Simulation summary

formula	symmetry	case	method	result
In0.5Al0.0625Ga0.4375P/In0.5Al0.4375Ga0.0625P on GaAs(110)	-	-	HSE06 + SOC	electron barrier from the first layer into the second 0.037 eV; calculated second layer's gap 2.238 eV
NiIr2F8	C2/m	193Ir Mössbauer spectrum	r2SCAN	quadrupole splitting (Ir) -4.24 mm/s; field gradient Vzz (Ir) -25.2 ×10²¹ V/m²; field gradient's asymmetry (Ir) 0.75